[r2SCAN ΔSCF on r2SCAN+rVV10 geometries] bare monoclinic-phase HfO2 (001) substrate, surface Hf atom (bonded to 4 O, and to C of the adsorbate; 0.8 Å below the adsorbate-free surface's top heavy atom) beside reacted AlEt3 (split into C4H10Al (on Hf and O) and C2H5 (on Hf)), θ = 0.95 nm⁻² (remark: its lab check passed, but had no case like this; the surface is metastable, as it has a lower form; its calibration, in a metal, may not carry over; other products may be lower; less sure for a transition metal in a compound): core-level Hf 4f7/2 binding energy (from the vacuum level of the adsorbate-free surface, calibrated to one measured line) = 21.78 eV